Task: estimate the r²SCAN+rVV10 result for tetragonal Sr₂Bi [#139].
Answer: solar absorptance of an opaque sample 66 %, VLT (10 nm film) 44 %, hyperbolic bandwidth 0.06 eV and average interband dielectric loss factor ε″ over the 800–2500 nm band 3.3

Q: What does r²SCAN+rVV10 give for tetragonal Hg₂TeS [#115]?
A: The solar absorptance of an opaque sample is 69 %, the VLT (10 nm film) is 49 %, the hyperbolic bandwidth is 0.00 eV and the average interband dielectric loss factor ε″ over the 800–2500 nm band is 4.4.

Q: What does r²SCAN give for Ba2MgPtO6 [Fm-3m]?
A: The solar absorptance of an opaque sample is 78 %, the VLT (10 nm film) is 85 % and the average interband dielectric loss factor ε″ over the 800–2500 nm band is 4.8.

Task: estimate the r²SCAN+rVV10 result for rhombohedral As₈Se₉ [#166].
Answer: solar absorptance of an opaque sample 41 %, VLT (10 nm film) 8 %, hyperbolic bandwidth 0.00 eV and average interband dielectric loss factor ε″ over the 800–2500 nm band 16

Q: What does r²SCAN+rVV10 give for CdPo [F-43m]?
A: The solar absorptance of an opaque sample is 68 %, the VLT (10 nm film) is 39 % and the average interband dielectric loss factor ε″ over the 800–2500 nm band is 2.9.

Q: What does r²SCAN+rVV10 give for rhombohedral Hg₄ZnTe₅ [#160]?
A: The solar absorptance of an opaque sample is 65 %, the VLT (10 nm film) is 36 %, the hyperbolic bandwidth is 0.00 eV and the average interband dielectric loss factor ε″ over the 800–2500 nm band is 3.6.

Task: estimate the r²SCAN+rVV10 result for LaTe [P63/mmc].
Answer: solar absorptance of an opaque sample 62 %, VLT (10 nm film) 68 %, hyperbolic bandwidth 0.00 eV and average interband dielectric loss factor ε″ over the 800–2500 nm band 21

Task: estimate the r²SCAN+rVV10 result for hexagonal VMoSe₂S₂ [#187].
Answer: solar absorptance of an opaque sample 62 %, VLT (10 nm film) 31 %, hyperbolic bandwidth 0.00 eV and average interband dielectric loss factor ε″ over the 800–2500 nm band 2.3

Q: What does r²SCAN give for hexagonal YVGe₃ [#194]?
A: The solar absorptance of an opaque sample is 46 %, the VLT (10 nm film) is 14 %, the hyperbolic bandwidth is 0.00 eV and the average interband dielectric loss factor ε″ over the 800–2500 nm band is 20.

Task: estimate the r²SCAN result for orthorhombic LiSr₂Si₃ [#70].
Answer: solar absorptance of an opaque sample 61 %, VLT (10 nm film) 38 %, hyperbolic bandwidth 0.00 eV and average interband dielectric loss factor ε″ over the 800–2500 nm band 12

Q: What does r²SCAN give for Ag5AuSe4 [C2/m]?
A: The solar absorptance of an opaque sample is 57 %, the VLT (10 nm film) is 47 %, the hyperbolic bandwidth is 0.00 eV and the average interband dielectric loss factor ε″ over the 800–2500 nm band is 21.

Task: estimate the r²SCAN result for tetragonal VGa₂Al [#119].
Answer: solar absorptance of an opaque sample 48 %, VLT (10 nm film) 15 %, hyperbolic bandwidth 0.00 eV and average interband dielectric loss factor ε″ over the 800–2500 nm band 16

Task: estimate the r²SCAN result for tetragonal Cu₃NbO₄ [#121].
Answer: solar absorptance of an opaque sample 72 %, VLT (10 nm film) 51 %, hyperbolic bandwidth 0.00 eV and average interband dielectric loss factor ε″ over the 800–2500 nm band 0.86

Q: What does r²SCAN give for hexagonal Sc₂NiAs₂ [#186]?
A: The solar absorptance of an opaque sample is 51 %, the VLT (10 nm film) is 30 %, the hyperbolic bandwidth is 0.00 eV and the average interband dielectric loss factor ε″ over the 800–2500 nm band is 20.

Q: What does r²SCAN give for SrGa2H2 [P-3m1]?
A: The solar absorptance of an opaque sample is 60 %, the VLT (10 nm film) is 35 %, the hyperbolic bandwidth is 0.00 eV and the average interband dielectric loss factor ε″ over the 800–2500 nm band is 5.0.

Task: estimate the r²SCAN result for tetragonal Pu₂Ti₂O₅Se₂ [#139].
Answer: solar absorptance of an opaque sample 75 %, VLT (10 nm film) 73 %, hyperbolic bandwidth 0.00 eV and average interband dielectric loss factor ε″ over the 800–2500 nm band 8.2

Q: What does r²SCAN give for LiPrGe [P-62m]?
A: The solar absorptance of an opaque sample is 52 %, the VLT (10 nm film) is 20 %, the hyperbolic bandwidth is 0.00 eV and the average interband dielectric loss factor ε″ over the 800–2500 nm band is 14.

Task: estimate the r²SCAN+U result for CoO2 [Pbcn].
Answer: solar absorptance of an opaque sample 64 %, VLT (10 nm film) 54 %, hyperbolic bandwidth 0.00 eV and average interband dielectric loss factor ε″ over the 800–2500 nm band 13

Q: What does r²SCAN give for westerveldite (iron arsenide)?
A: The solar absorptance of an opaque sample is 45 %, the VLT (10 nm film) is 17 %, the hyperbolic bandwidth is 0.00 eV and the average interband dielectric loss factor ε″ over the 800–2500 nm band is 33.

Task: estimate the r²SCAN+rVV10 result for rhombohedral YbPb₂P₂ [#166].
Answer: solar absorptance of an opaque sample 60 %, VLT (10 nm film) 36 %, hyperbolic bandwidth 0.00 eV and average interband dielectric loss factor ε″ over the 800–2500 nm band 13

Q: What does r²SCAN give for tetragonal trizinc diantimonide [#113]?
A: The solar absorptance of an opaque sample is 52 %, the VLT (10 nm film) is 17 %, the hyperbolic bandwidth is 0.00 eV and the average interband dielectric loss factor ε″ over the 800–2500 nm band is 7.6.